(101) surface of α-cristobalite SiO₂ with 4.9 NH₂ groups per nm², band of the wag of NH2 bonded to Hf and Si (mixed with the rock of NH2 bonded to Si; Si-N stretch of NH2 bonded to Si; the lower in wavenumber of 2 such; one mode per cell) at the reacting site after the step N-H* + HfCl4 → N-HfCl3* + HCl, simulation cell of 1.6 nm² by HSE06-D3(BJ) (remark: not checked against measurements; one of several forms of this termination; the product may have lower forms) => integrated IR absorption intensity per cell, polarised along the surface normal 11 km/mol